Q: What does r²SCAN+D3(BJ) give for ordered GaAs0.5P0.5 (space group Cmmm, No. 65)?
A: The mixing enthalpy with respect to P42/mnm GaAs and P42/mnm GaP is 3.346 meV/atom.